In2O3 in the amorphous phase, In atom (with a share of the trapped electrons; neighbours O at 2.22, 2.23, 2.23 and 2.33 Å; nearest metal In at 3.33 Å; 3.0 Å from the defect) at interstitial H (charge -1; as a hydroxyl; nearest metals In at 2.5 Å, In at 2.6 Å, In at 2.8 Å, In at 2.9 Å and In at 3.0 Å)
functional: LAK ΔSCF on r2SCAN geometries
remark: not checked against measurements; a learned potential made the glass; it may ionize in a larger cell; metals trap two of the electrons, and in HSE06 such forms are almost never as stable as charge +1; includes a lasting rearrangement of the glass; without the cell's charged background, about 0.2 eV higher per unit of positive charge
indium 3d core-level binding energy minus its mean value in the film without defects: -0.48 eV

amorphous In-Ga-Zn oxide (In:Ga:Zn = 1:1:4), In atom (with a share of the trapped electrons; neighbours O at 2.16, 2.20, 2.29, 2.40 and 2.55 Å; nearest metal Zn at 2.65 Å; 5.23 Å from the defect) at interstitial H (charge -1; as a hydroxyl; nearest metals Ga at 2.4 Å, Ga at 2.6 Å, Ga at 2.6 Å, Zn at 2.7 Å and Zn at 2.8 Å)
functional: LAK ΔSCF on r2SCAN geometries
remark: not checked against measurements; a learned potential made the glass; it may ionize in a larger cell; metals trap two of the electrons, and in HSE06 such forms are almost never as stable as charge +1; includes a lasting rearrangement of the glass; without the cell's charged background, about 0.2 eV higher per unit of positive charge
indium 3d core-level binding energy minus its mean value in the film without defects: -0.76 eV

amorphous In-Zn-O with In:Zn = 1:5, In atom (with a share of the trapped electrons; neighbours O at 2.16, 2.17 and 2.21 Å; nearest metal Zn at 2.77 Å; 1.7 Å from the defect) at an O vacancy (charge 0; the missing O was bonded to 2 In and 2 Zn; nearest metals In at 1.7 Å, Zn at 1.9 Å, Zn at 2.1 Å, In at 2.9 Å and Zn at 3.2 Å)
functional: HSE06 ΔSCF on r2SCAN geometries
remark: not checked against measurements; a learned potential made the glass; it may ionize in a larger cell
indium 3d core-level binding energy minus its mean value in the film without defects: -0.37 eV

non-crystalline In–Ga–Zn oxide with [In]:[Ga]:[Zn] = 2:3:1, In atom (with a share of the trapped electrons; neighbours O at 2.15, 2.20, 2.33 and 2.57 Å; nearest metal In at 2.88 Å; 3.06 Å from the defect) at interstitial H (charge -1; as a hydroxyl; nearest metals Ga at 2.4 Å, Ga at 2.8 Å, Zn at 2.8 Å, In at 2.9 Å and In at 3.1 Å)
functional: r2SCAN ΔSCF
remark: not checked against measurements; a learned potential made the glass; it may ionize in a larger cell; metals trap two of the electrons, and in HSE06 such forms are almost never as stable as charge +1; includes a lasting rearrangement of the glass; without the cell's charged background, about 0.2 eV higher per unit of positive charge
indium 3d core-level binding energy minus its mean value in the film without defects: -0.64 eV

ZB indium(III) phosphide, N–S complex (N(P)–S(P)), charge +1, atom: In with 1 N at 2.22 Å, 2 P at 2.56 Å and 1 S at 2.70 Å, 2.2 Å from the defect
functional: r2SCAN ΔSCF
remark: such values missed their lab check, which had only other elements; one k-point can split like atoms by about 0.3 eV
In 3d XPS chemical shift relative to the defect-free host: 0.70 eV
In 3d initial-state CLS vs. defect-free bulk: 0.57 eV
core-hole screening component of the indium 3d XPS chemical shift vs. the defect-free crystal: 0.13 eV

amorphous In-Zn-O with In:Zn = 2:1, In atom (neighbours O at 2.12, 2.20, 2.22, 2.26 and 2.44 Å; H at 1.81 Å; nearest metal Zn at 3.19 Å; 1.8 Å from the defect) at interstitial H (charge -1; as H on metal; nearest metals In at 1.8 Å, Zn at 2.2 Å, Zn at 2.5 Å, In at 2.7 Å and In at 3.0 Å)
functional: HSE06 ΔSCF on r2SCAN geometries
remark: not checked against measurements; a learned potential made the glass; usually not the lowest form at this charge; includes a lasting rearrangement of the glass; without the cell's charged background, about 0.2 eV higher per unit of positive charge
indium 3d core-level binding energy minus its mean value in the film without defects: -0.26 eV

non-crystalline In–Ga–Zn oxide with [In]:[Ga]:[Zn] = 3:1:1, In atom (with a share of the trapped electrons; neighbours O at 2.07, 2.27, 2.30 and 2.46 Å; nearest metal Zn at 2.55 Å; 1.92 Å from the defect) at an O vacancy holding one H (charge -1; as H on metal; the missing O was bonded to 2 In and 2 Zn; nearest metals Zn at 1.7 Å, In at 1.9 Å, Zn at 2.2 Å, In at 2.4 Å and Zn at 3.3 Å)
functional: HSE06 ΔSCF on r2SCAN geometries
remark: not checked against measurements; a learned potential made the glass; it may ionize in a larger cell; metals trap two of the electrons, and in HSE06 such forms are almost never as stable as charge +1; without the cell's charged background, about 0.2 eV higher per unit of positive charge
indium 3d core-level binding energy minus its mean value in the film without defects: -0.72 eV

a-HfO2 on a-In2O3, In atom (bonded to 5 O at 2.17 to 2.27 Å and 1 N at 2.20 Å; bonded to the added N; 2.1 Å into the amorphous In2O3 from the interface) at an O vacancy with added N (charge -1; at the interface) in a stack
functional: r2SCAN ΔSCF on HSE06 geometries
remark: atoms' shifts narrowly missed their lab check; one small model of the interface
In 3d binding energy shift relative to the average inside the defect-free amorphous In2O3: -0.95 eV